DFT (PBEsol) gives CsHS₃ in P2₁, monoclinic (remark: without LO-TO splitting) a highest zone-center phonon of 1534 cm-1.
DFT (PBEsol) gives In₄ScLa in P6/mmm, hexagonal (remark: without LO-TO splitting) a highest zone-center phonon of 175 cm-1.
DFT (r2SCAN) predicts that WMoRu3Ag3 in Amm2 (on the lattice of WMoRu3Ir3) has a mean distance to the nearest neighbour of 2.605 Å and a mean distance from the Ag site to its 12 nearest neighbours of 2.729 Å.
DFT (PBEsol) predicts that CdPb₂S₂Se in Cm, monoclinic (biaxial ε∥ = +1%, (001) plane) has a volume of 25.8 Å³/atom.
r²SCAN+D3(BJ)-ATM predicts that Zn₂CdBe₃Se₆ in P3m1, trigonal has an electron effective mass of 0.22 m_e.
r²SCAN+D3(BJ) gives Ga₂TeS in P6₃mc, hexagonal (at 3 gigapascals) (remark: without LO-TO splitting) a highest zone-center phonon of 329 cm-1.
hybrid DFT (HSE06) predicts that RhRuYAs₂ in I4̄m2, tetragonal has a lowest optical phonon at the zone centre (negative if imaginary) of 113.1 cm⁻¹.
DFT (PBEsol) predicts that Ga₅PSb₄ in Imm2, orthorhombic has a bulk modulus of 56 GPa.
DFT (r2SCAN) predicts that Li₅PS in P4/mmm, tetragonal ([001] axis strained uniaxially by +1.6%) (remark: without LO-TO splitting) has a highest zone-center phonon of 481 cm-1.
HISS+SOC predicts that PtZrSSe₃ in P3m1, trigonal (biaxial ε∥ = +0.75%, (0001) plane) has a computed band gap of 0.75 eV.
DFT (PBEsol) gives ScTaAg8 in P4/m a density of states within about 0.2 eV of the Fermi level of 0.337 states/eV per atom, a shear modulus (Hill average) of 48.28 GPa, a Young's modulus (Hill average) of 128.9 GPa, an elastic constant C11 of 174.4 GPa, an elastic constant C12 of 94.23 GPa and an elastic constant C13 of 117.5 GPa.
MS-PBEl predicts that SnCdSe in P3m1, trigonal has a volume of 25.8 Å³/atom.